According to r2SCAN+rVV10, amorphous As18Ge15Se67 (remark: a learned potential made the glass; its conductivities tend to be high) has a Cahill-Pohl minimum thermal conductivity at 300 K of 0.25 W/(m K), a Cahill-Pohl minimum thermal conductivity at high temperature of 0.25 W/(m K), a longitudinal speed of sound of 2.12 km/s and a transverse speed of sound of 1.13 km/s.
According to r2SCAN+rVV10, glassy Hf0.62Sr0.38O1.178N0.295 (remark: a learned potential made the glass) has a Cahill-Pohl minimum thermal conductivity at 300 K of 0.75 W/(m K), a Cahill-Pohl minimum thermal conductivity at high temperature of 0.81 W/(m K), a longitudinal speed of sound of 4.32 km/s and a transverse speed of sound of 2.28 km/s.
At the r2SCAN+rVV10 level, amorphous Al87Si13 oxide (remark: a learned potential made the glass) shows a Cahill-Pohl minimum thermal conductivity at 300 K of 1.4 W/(m K), a Cahill-Pohl minimum thermal conductivity at high temperature of 1.8 W/(m K), a longitudinal speed of sound of 7.82 km/s and a transverse speed of sound of 4.26 km/s.
At the r2SCAN+rVV10 level, glassy Si0.84Sr0.16O0.364N0.984 (remark: a learned potential made the glass) shows a Cahill-Pohl minimum thermal conductivity at 300 K of 1.3 W/(m K), a Cahill-Pohl minimum thermal conductivity at high temperature of 1.6 W/(m K), a longitudinal speed of sound of 7.50 km/s and a transverse speed of sound of 4.29 km/s.
At the r2SCAN+rVV10 level, glassy 35.1Ta2O5·64.9HfO2 (remark: a learned potential made the glass) shows a Cahill-Pohl minimum thermal conductivity at 300 K of 0.82 W/(m K), a Cahill-Pohl minimum thermal conductivity at high temperature of 0.89 W/(m K), a longitudinal speed of sound of 4.21 km/s and a transverse speed of sound of 2.30 km/s.
At the r2SCAN+rVV10 level, amorphous Zr54Hf46 oxide (remark: a learned potential made the glass) shows a Cahill-Pohl minimum thermal conductivity at 300 K of 0.95 W/(m K), a Cahill-Pohl minimum thermal conductivity at high temperature of 1.1 W/(m K), a longitudinal speed of sound of 5.09 km/s and a transverse speed of sound of 2.65 km/s.
At the r2SCAN+rVV10 level, glassy 87GeO2·13SiO2 (remark: a learned potential made the glass) shows a Cahill-Pohl minimum thermal conductivity at 300 K of 0.69 W/(m K), a Cahill-Pohl minimum thermal conductivity at high temperature of 0.74 W/(m K), a longitudinal speed of sound of 3.89 km/s and a transverse speed of sound of 2.28 km/s.
At the r2SCAN+rVV10 level, glassy 53.8In2O3·46.2SiO2 (remark: a learned potential made the glass) shows a Cahill-Pohl minimum thermal conductivity at 300 K of 0.90 W/(m K), a Cahill-Pohl minimum thermal conductivity at high temperature of 1.0 W/(m K), a longitudinal speed of sound of 4.97 km/s and a transverse speed of sound of 2.52 km/s.
According to r2SCAN+rVV10, glassy 79.1ZnO·7In2O3·13.9WO3 (remark: a learned potential made the glass) has a Cahill-Pohl minimum thermal conductivity at 300 K of 0.87 W/(m K), a Cahill-Pohl minimum thermal conductivity at high temperature of 0.96 W/(m K), a longitudinal speed of sound of 4.75 km/s and a transverse speed of sound of 2.31 km/s.
At the r2SCAN+rVV10 level, glassy 57.5SiO2·32CaO·6.1P2O5·4.4B2O3 (remark: a learned potential made the glass) shows a Cahill-Pohl minimum thermal conductivity at 300 K of 0.96 W/(m K), a Cahill-Pohl minimum thermal conductivity at high temperature of 1.1 W/(m K), a longitudinal speed of sound of 5.17 km/s and a transverse speed of sound of 2.99 km/s.
At the r2SCAN+rVV10 level, amorphous Si75C17O8 at 2.451 g/cm³ (remark: a learned potential made the glass) shows a Cahill-Pohl minimum thermal conductivity at 300 K of 1.2 W/(m K), a Cahill-Pohl minimum thermal conductivity at high temperature of 1.5 W/(m K), a longitudinal speed of sound of 8.10 km/s and a transverse speed of sound of 4.92 km/s.
At the r2SCAN+rVV10 level, glassy 81.7ZnO·13Ga2O3·5.3In2O3 (remark: a learned potential made the glass) shows a Cahill-Pohl minimum thermal conductivity at 300 K of 0.92 W/(m K), a Cahill-Pohl minimum thermal conductivity at high temperature of 1.0 W/(m K), a longitudinal speed of sound of 5.01 km/s and a transverse speed of sound of 2.48 km/s.
At the r2SCAN+rVV10 level, glassy 47.1Ta2O5·52.9BaO (remark: a learned potential made the glass) shows a Cahill-Pohl minimum thermal conductivity at 300 K of 0.62 W/(m K), a Cahill-Pohl minimum thermal conductivity at high temperature of 0.65 W/(m K), a longitudinal speed of sound of 3.64 km/s and a transverse speed of sound of 1.88 km/s.
At the r2SCAN+rVV10 level, glassy Sn9Te74S17 (remark: a learned potential made the glass; its conductivities tend to be high) shows a Cahill-Pohl minimum thermal conductivity at 300 K of 0.24 W/(m K), a Cahill-Pohl minimum thermal conductivity at high temperature of 0.24 W/(m K), a longitudinal speed of sound of 2.19 km/s and a transverse speed of sound of 1.21 km/s.
At the r2SCAN+rVV10 level, glassy As7Se60S33 (remark: a learned potential made the glass; its conductivities tend to be high) shows a Cahill-Pohl minimum thermal conductivity at 300 K of 0.24 W/(m K), a Cahill-Pohl minimum thermal conductivity at high temperature of 0.24 W/(m K), a longitudinal speed of sound of 2.05 km/s and a transverse speed of sound of 1.07 km/s.
According to r2SCAN+rVV10, glassy Ge18Se24S58 (remark: a learned potential made the glass; its conductivities tend to be high) has a Cahill-Pohl minimum thermal conductivity at 300 K of 0.28 W/(m K), a Cahill-Pohl minimum thermal conductivity at high temperature of 0.29 W/(m K), a longitudinal speed of sound of 2.30 km/s and a transverse speed of sound of 1.23 km/s.